AgAu₂Sn [Cmc2₁, #36]
functional: SG4
remark: doubtful: it includes the strain energy of another functional's geometry
formation energy referenced to the Cmcm phases of Au₃Sn and Ag₃Sn: -12.91 meV atom⁻¹